DFT results

| Compound | Space group | System | Method | Remark | Result |
|---|---|---|---|---|---|
| InGaZnO₄ (amorphous, bare surface) | - | C atom (in C2H3O2; bonded to 3 H and C) of reacted acetic acid (split into C2H3O2 (on In and Zn) and H (on O)), surface coverage 0.86 nm⁻² | r²SCAN+rVV10 | one small patch, and a learned potential made the glass; other products may be lower | smallest bonded C–H distance 1.09 Å; longest C–H bond length 1.10 Å; bonded C–C distance 1.50 Å; height above the topmost non-hydrogen atom of the adsorbate-free surface 1.5 Å |
| gaseous HfHCl2 | - | name: dichlorohydridohafnium | binary-encounter-Bethe (BEB) theory on Hartree-Fock orbitals with an ωB97M-V threshold | not checked against measurements; Hartree-Fock's electronic state may differ from DFT's | ionization rate constant Kiz for Maxwellian electrons at Te = 2 eV 3.8e-16 m³/s; ionization rate constant Kiz for Maxwellian electrons at Te = 3 eV 2.7e-15 m³/s; ionization rate constant Kiz for Maxwellian electrons at Te = 5 eV 1.7e-14 m³/s; ionization rate constant Kiz for Maxwellian electrons at Te = 10 eV 8.3e-14 m³/s |
| Al (aluminum) | Fm3̄m | hop of a single Ta impurity into an adjacent Al vacancy, 2.83 Å hop along (0, 0.5, 0.5) in fractional coordinates | RPBE + a wind-force scattering model | the same calculation in r2SCAN missed its lab check | electromigration wind-force coefficient K, Z*_wind × ρ, with j parallel to the jump vector (negative = force in the direction of electron flow) -1121 μΩ·cm |
| the gas-phase dissociative electron attachment e⁻ + Si2Me6 → SiMe2(SiMe3) + CH3⁻ | - | - | PBE0-D3(BJ)//ωB97X-D3(BJ) | not checked against measurements | thermochemical threshold Eth(0 K) 3.67 eV |